{"formula": "Sn2ZnO3 (tin zinc oxide)", "sg": "Pmn21", "case": "isolated sheet, 2 layers thick", "xc": "LDA", "mean electron effective mass [electron masses]": 0.58}
{"formula": "GaAl3SbPAs2", "sg": "Amm2", "xc": "SCAN", "remark": "doubtful: the cell isn't fully relaxed", "mean electron effective mass [electron masses]": 0.25}
{"formula": "Hf3TiS2Se6", "sg": "C2", "xc": "r²SCAN+D3(BJ)", "mean electron effective mass [electron masses]": 0.64}
{"formula": "Mo2S2SeTe", "sg": "C2/m", "case": "isolated sheet, 3 layers thick", "xc": "r²SCAN+rVV10", "mean electron effective mass [electron masses]": 0.61}
{"formula": "ZnRe2O8", "sg": "P-3m1", "xc": "TASK", "remark": "doubtful", "mean electron effective mass [electron masses]": 4.10}
{"formula": "ThZr2O6 (thorium zirconium oxide)", "sg": "C2/m", "xc": "r²SCAN+D3(BJ)-ATM", "mean electron effective mass [electron masses]": 1.70}
{"formula": "SnTeS4", "sg": "C2/m", "xc": "r²SCAN+D3(BJ)-ATM+SOC", "mean electron effective mass [electron masses]": 0.51}
{"formula": "Sr4Se3Te", "sg": "I4/mmm", "xc": "GLLB-SC", "remark": "doubtful", "mean electron effective mass [electron masses]": 0.41}
{"formula": "GeTeSe", "sg": "P21/c", "xc": "r²SCAN+D3(BJ)", "mean electron effective mass [electron masses]": 0.67}
{"formula": "Al5As4Bi", "sg": "I-4", "xc": "r²SCAN+rVV10", "remark": "doubtful", "mean electron effective mass [electron masses]": 0.32}
{"formula": "Cd5HgS3Te3", "sg": "Cm", "xc": "r2SCAN", "mean electron effective mass [electron masses]": 0.09}
{"formula": "Cs4TlCl5 (cesium thallium chloride)", "sg": "I4", "xc": "PBEsol", "remark": "doubtful", "mean electron effective mass [electron masses]": 0.85}
{"formula": "Al2V2O7 (aluminum vanadium oxide)", "sg": "C2/c", "xc": "r²SCAN+D3(BJ)-ATM", "remark": "doubtful", "mean electron effective mass [electron masses]": 4.13}
{"formula": "In2Al3P4Sb", "sg": "R3m", "xc": "r2SCAN", "remark": "doubtful", "mean electron effective mass [electron masses]": 0.36}
{"formula": "CuI", "sg": "P-3m1", "case": "sheet, 2 layers", "xc": "SCAN", "mean electron effective mass [electron masses]": 0.29}
{"formula": "Hf3Zr2S2Se8", "sg": "Cm", "case": "isolated sheet, number of layers: 1", "xc": "HSE06+D3(BJ)", "remark": "doubtful", "mean electron effective mass [electron masses]": 0.42}
{"formula": "CaSn2O3", "sg": "Pnma", "xc": "LDA", "mean electron effective mass [electron masses]": 0.65}
{"formula": "Ag2SnSe3 (silver tin selenide)", "sg": "Cmc21", "xc": "r²SCAN+D3(BJ)-ATM", "remark": "doubtful: the gap is so narrow that the bands may be inverted", "mean electron effective mass [electron masses]": 0.04}
{"formula": "Ge5S2Se2Te", "sg": "Cm", "xc": "HISS+SOC", "mean electron effective mass [electron masses]": 0.15}
{"formula": "Na2Ge2BiSbTe6", "sg": "Cm", "xc": "r2SCAN", "mean electron effective mass [electron masses]": 0.20}
{"formula": "Cs2PdTe2 (cesium palladium telluride)", "sg": "Pbam", "xc": "HISS", "mean electron effective mass [electron masses]": 0.59}
{"formula": "Ru4Si3Ge3", "sg": "C222", "xc": "PBEsol", "remark": "doubtful: the gap is so narrow that the bands may be inverted", "mean electron effective mass [electron masses]": 1.60}
{"formula": "WMo2Se3Te3", "sg": "Cm", "xc": "r²SCAN+rVV10", "remark": "doubtful", "mean electron effective mass [electron masses]": 0.52}
{"formula": "YTaO4", "sg": "I41/amd", "xc": "HSE06", "mean electron effective mass [electron masses]": 0.58}
{"formula": "Na4In4AsP3", "sg": "P1", "xc": "LDA", "mean electron effective mass [electron masses]": 0.11}
{"formula": "GaCl (gallium chloride)", "sg": "C2/m", "case": "isolated sheet, 2 layers thick", "xc": "r²SCAN+D4", "mean electron effective mass [electron masses]": 0.10}
{"formula": "BaMo2O6 (barium molybdenum oxide)", "sg": "C2/m", "xc": "r2SCAN", "remark": "doubtful", "mean electron effective mass [electron masses]": 2.31}
{"formula": "In3Ga2P2As3", "sg": "Cm", "xc": "HISS", "mean electron effective mass [electron masses]": 0.07}
{"formula": "MgTeMoO6", "sg": "P21212", "case": "sheet, 2 layers", "xc": "optB88-vdW", "mean electron effective mass [electron masses]": 1.18}
{"formula": "Mo2Se3Te", "sg": "C2/m", "case": "isolated sheet, 2 layers thick", "xc": "r²SCAN+D3(BJ)", "mean electron effective mass [electron masses]": 0.65}
{"formula": "FrCs3CuBr3", "sg": "Amm2", "xc": "HSE06", "mean electron effective mass [electron masses]": 0.56}
{"formula": "Ag3AlGa2S6 (silver aluminum gallium sulfide)", "sg": "P31m", "xc": "r2SCAN", "mean electron effective mass [electron masses]": 0.37}